C₃-back-bonded Si dangling bond near the polar-face interfaces of nitrided SiO2 with 4H-SiC, 0.7 Å into the 4H-SiC from interface 1, the Si face, (0001), of 4H-SiC against nitrided SiO2, total charge 0, reaction: Si-H + HCl → Si-Cl + H2; HISS (remark: one path at one site in one model; the products have a lower arrangement; not checked against measurements); energy of the final state relative to the neutral passivated site alone and HCl in the gas 1.45 eV